Calculated properties

formula & case & method & remark & mean θ$_{tilt}$ (tail axis to surface normal) [°] \\
\hline
bare Cu(111) & ordered monolayer of the phosphonic acid C4H11O3P (R-PO(OH)2 → RPO3H* + ½ H2, R = butyl), 5.21 molecules per nm², 2 per cell & rev-vdW-DF2 & this kind of calculation missed its lab check; such tilts were far too large & 26 \\